DFT results

Within SevenNet-0 (machine-learned potential), trigonal Ti2YScO6 [P3m1] (under an applied pressure of 4.5 GPa) is found to have a mean atomic volume of 11.1 Å^3/atom.
Within DFT (PBEsol), a 2D sheet of WReS4 is found to have a nearest-neighbor distance averaged over all atoms of 2.380 Å, a thickness excluding van der Waals radii of 3.286 Å, a lattice parameter a of 3.099 Å, a lattice parameter b of 5.463 Å and an average distance from the Re site to its 6 nearest neighbors of 2.387 Å.